First-principles data

Formula & Symmetry & Theory & Remark & Result \\
\hline
CaSi2Sr4 & No. 12 & DFT-r2SCAN & - & formation energy with respect to competing phases 19 meV/atom; density of states at the Fermi level 0.14 per eV per atom \\
CCs4I3N & No. 8 & DFT-r2SCAN & - & formation energy with respect to competing phases 37 meV/atom \\
CrPt8W3 & No. 47 & DFT-r2SCAN & - & formation energy with respect to competing phases 12 meV/atom; density of states at the Fermi level 0.57 per eV per atom \\
O6TcTe2 & No. 108 & DFT-r2SCAN & - & formation energy with respect to competing phases 46 meV/atom \\
Ge2YZn4 & No. 62 & DFT-r2SCAN & - & formation energy with respect to competing phases 47 meV/atom; density of states at the Fermi level 0.13 per eV per atom \\
Ca2Cu2Te3 & No. 12 & DFT-r2SCAN & - & formation energy with respect to competing phases 26 meV/atom \\
Mg3Mn2O5 & No. 166 & r²SCAN+U & - & formation energy with respect to competing phases 16 meV/atom \\
Bi2Hf6Mn & No. 189 & DFT-r2SCAN & - & formation energy with respect to competing phases 36 meV/atom; density of states at the Fermi level 0.39 per eV per atom \\
NiO5Sb2Zn & No. 1 & r²SCAN+U+rVV10 & - & formation energy with respect to competing phases 61 meV/atom \\
Be2AlGe2N5 & P21 & DFT-r2SCAN & - & formation energy with respect to competing phases 8 meV/atom \\
Al2Hf3N5 & No. 160 & DFT-r2SCAN & - & formation energy with respect to competing phases 149 meV/atom; density of states at the Fermi level 0.24 per eV per atom \\
BNPa & No. 63 & DFT-r2SCAN & with spin-orbit coupling & formation energy with respect to competing phases 41 meV/atom \\
Ba4FeMnO12Ta2 & No. 131 & DFT-r2SCAN & - & formation energy with respect to competing phases 22 meV/atom \\
AlMgSb & No. 156 & r²SCAN+rVV10 & - & formation energy with respect to competing phases 60 meV/atom; density of states at the Fermi level 0.11 per eV per atom \\
MgNiO2 & Pnnm & r²SCAN+U & - & formation energy with respect to competing phases 107 meV/atom \\
AlSb2Zr2 & No. 1 & r²SCAN+rVV10 & - & formation energy with respect to competing phases 51 meV/atom; energy of cohesion 4.93 eV per atom; density of states at the Fermi level 0.38 per eV per atom \\
Fe10O30V9 & No. 1 & r²SCAN+U & - & formation energy with respect to competing phases 38 meV/atom \\
MoP2Tc & No. 187 & DFT-r2SCAN & - & formation energy with respect to competing phases 40 meV/atom; density of states at the Fermi level 0.42 per eV per atom \\
Al2AuCuGa2 & No. 99 & DFT-r2SCAN & with spin-orbit coupling & formation energy with respect to competing phases 44 meV/atom \\
Zr2Mo2Si & P-1 & DFT-r2SCAN & - & formation energy with respect to competing phases 53 meV/atom; density of states at the Fermi level 0.49 per eV per atom \\
Fe2O3 & P-6m2 & r²SCAN+U & - & formation energy with respect to competing phases 190 meV/atom \\
AlCa2F13Li9N & No. 107 & DFT-r2SCAN & - & formation energy with respect to competing phases 37 meV/atom \\
BaNi2Fe2N4 & P21/m & DFT-r2SCAN & - & formation energy with respect to competing phases 81 meV/atom; energy of cohesion 4.70 eV per atom; density of states at the Fermi level 0.25 per eV per atom \\
Ag2As4SiZn3 & No. 88 & r²SCAN+rVV10 & - & formation energy with respect to competing phases 198 meV/atom \\
B5O20Ta3TiW & No. 44 & DFT-HSE06 & - & formation energy with respect to competing phases 32 meV/atom \\
V3O5 & P21/c & r²SCAN+U & - & formation energy with respect to competing phases 8 meV/atom \\
Fe3Pt & No. 225 & DFT-r2SCAN & - & formation energy with respect to competing phases 26 meV/atom; density of states at the Fermi level 0.58 per eV per atom \\
Cu3Cr2F17 & C2/m & r²SCAN+U+rVV10 & - & formation energy with respect to competing phases 33 meV/atom \\
O15Pb5Ta4 & No. 164 & r²SCANh & with spin-orbit coupling & formation energy with respect to competing phases 53 meV/atom \\
BiO6Y3 & No. 1 & r²SCAN+rVV10 & - & formation energy with respect to competing phases 31 meV/atom \\
Zr3TaOs3Si2 & P-62m & DFT-r2SCAN & - & formation energy with respect to competing phases 66 meV/atom; density of states at the Fermi level 0.62 per eV per atom \\
Bi3InTe6 & C2/m & r²SCAN+rVV10 & - & formation energy with respect to competing phases 30 meV/atom; energy of cohesion 2.81 eV per atom \\